rev-vdW-DF2 gives the reaction CCC* → C2* + C* on Si-terminated TiSi(210) (axes b < c < a) (remark: the surface itself rearranges) a C-C distance in the transition state (breaking bond) of 1.92 Å, a magnitude of the transition state's imaginary frequency (rigid slab) of 343 cm-1, a net Bader charge on the adsorbate in the transition state of -3.81 e and a zero-point correction to the forward barrier of -0.05 eV.
rev-vdW-DF2 gives bond scission in CCN* to give CN* and C* on a δ-Ni2Si(100) slab terminated by Ni atoms (bulk cell with b < a < c) a C-C distance in the transition state (breaking bond) of 1.88 Å, a magnitude of the transition state's imaginary frequency (rigid slab) of 397 cm-1, a net Bader charge on the adsorbate in the transition state of -1.47 e and a zero-point correction to the forward barrier of -0.07 eV.
rev-vdW-DF2 gives splitting of CH3C(C)CH* into CH3CC* and CH* on Al-terminated γ-TiAl(110) a C-C distance in the transition state (breaking bond) of 2.03 Å, a magnitude of the transition state's imaginary frequency (rigid slab) of 370 cm-1, a net Bader charge on the adsorbate in the transition state of -3.68 e and a zero-point correction to the forward barrier of -0.08 eV.
rev-vdW-DF2 gives the reaction acac* → CH3C(CH)O* + CH3CO* on Ni/Si-terminated NiSi(111) (acac: acetylacetonate) (remark: the barrier may be too low, as DFT didn't follow the whole path) a C-C distance in the transition state (breaking bond) of 2.30 Å, a magnitude of the transition state's imaginary frequency (rigid slab) of 152 cm-1, a net Bader charge on the adsorbate in the transition state of -2.37 e and a zero-point correction to the forward barrier of -0.06 eV.